First-principles data

According to DFT (PBEsol), the (010) surface plane of TiNiAl₆ [C2/m] (slab thickness = 9.8 Å) has a density of states within about 0.2 eV of the Fermi level of 0.599 states/eV per atom.